{"compound": "CH3C(CH)O_ads → CH3CCH_ads + O_ads on silicon-terminated CoSi2(111)", "method": "RPBE//rev-vdW-DF2", "intrinsic activation energy of the surface step, from the adsorbed reactant [eV]": 1.50}
{"compound": "Al(acac)(CH3)* → Al(CH3)* + acac* on the Al/Rh-terminated RhAl(110) surface", "system": "acac: acetylacetonate", "method": "RPBE//rev-vdW-DF2", "intrinsic activation energy of the surface step, from the adsorbed reactant [eV]": 0.82}
{"compound": "dissociation of adsorbed SiClCH2CHCH2 into adsorbed SiCH2CHCH2 and Cl on the Co/Si-terminated CoSi(100) surface", "method": "optB88-vdW//rev-vdW-DF2", "remark": "the same calculation in rev-vdW-DF2 missed its lab check; close to its periodic image, so may depend on the cell's size", "intrinsic activation energy of the surface step, from the adsorbed reactant [eV]": 0.37}
{"compound": "BH2OC(CF3)(CHC(CF3)(O))* → BHOC(CF3)(CHC(CF3)(O))* + H* on Ir(211)", "method": "r2SCAN+rVV10//rev-vdW-DF2", "remark": "the same calculation in rev-vdW-DF2 missed its lab check; a bond is so stretched that an adsorbate may be little more than its pieces; the barrier may be far too high, as the path may not begin at the reactant's lowest pose", "intrinsic activation energy of the surface step, from the adsorbed reactant [eV]": 0.33}
{"compound": "the reaction P2* → 2 P* on Al-terminated γ-TiAl(110)", "method": "r2SCAN+rVV10//rev-vdW-DF2", "remark": "the same calculation in rev-vdW-DF2 missed its lab check; the slab's lower magnetic state isn't used", "intrinsic activation energy of the surface step, from the adsorbed reactant [eV]": 0.51}
{"compound": "surface reaction CHCHC(O)CHC_ads → CCHC(O)CHC_ads + H_ads on single-crystal Ru(0001)", "method": "r2SCAN+rVV10//rev-vdW-DF2", "remark": "the same calculation in rev-vdW-DF2 missed its lab check", "intrinsic activation energy of the surface step, from the adsorbed reactant [eV]": 0.27}
{"compound": "formation of SiCl2N(C(CH3)(NCH(CH3)2))(CH(CH3)2)* and Cl* from SiCl3N(C(CH3)(NCH(CH3)2))(CH(CH3)2)* on the NiSi2(111) surface terminated by Si atoms", "method": "r2SCAN+rVV10//rev-vdW-DF2", "remark": "the same calculation in rev-vdW-DF2 missed its lab check; a lower, chelated state may have been missed; the saddle is mainly another motion than the bond's breaking", "intrinsic activation energy of the surface step, from the adsorbed reactant [eV]": 0.72}
{"compound": "reaction Ni(tmeda)Cl2* → NiCl2* + tmeda* on Al/Ni-terminated NiAl(110)", "system": "tmeda: tetramethylethylenediamine", "method": "r2SCAN+rVV10//rev-vdW-DF2", "remark": "the same calculation in rev-vdW-DF2 missed its lab check; may be bound too weakly, as this method favours another spin; the path may rise further; only an estimate, as no saddle converged", "intrinsic activation energy of the surface step, from the adsorbed reactant [eV]": 0.44, "Ea,app (from the gas-phase reactant) [eV]": -1.01}
{"compound": "the reaction Ti(N(CH3)2)(NH2)* → Ti(N(CH3)2)* + NH2* on N/Ti-terminated TiN(100)", "method": "rev-vdW-DF2", "remark": "this method missed its lab check; the saddle has no imaginary mode on a rigid slab", "intrinsic activation energy of the surface step, from the adsorbed reactant [eV]": 2.08}
{"compound": "the reaction NH3* → NH2* + H* on Mo(110) precovered with 2.7 N(CH3)2 per nm²", "system": "1.12 nm² cell", "method": "rev-vdW-DF2", "remark": "this method missed its lab check on clean surfaces' barriers", "intrinsic activation energy of the surface step, from the adsorbed reactant [eV]": 0.56, "Ea of the reverse step, with the products adsorbed apart as the reference [eV]": 1.66, "ETS(covered) − ETS(clean), both relative to the gas phase [eV]": 0.05}
{"compound": "CCHCHCHC* dissociation into CHCHCHC* and C* on the Si-terminated Mo3Si(110) surface", "method": "rev-vdW-DF2", "remark": "this method missed its lab check; the barrier may be too low, as DFT didn't follow the whole path", "intrinsic activation energy of the surface step, from the adsorbed reactant [eV]": 1.53}
{"compound": "the reaction Al(C2H5)(acac)* → Al(acac)* + C2H5* on Al-terminated RuAl(100)", "system": "acac: acetylacetonate", "method": "r2SCAN+rVV10//rev-vdW-DF2", "remark": "the same calculation in rev-vdW-DF2 missed its lab check", "intrinsic activation energy of the surface step, from the adsorbed reactant [eV]": 1.84}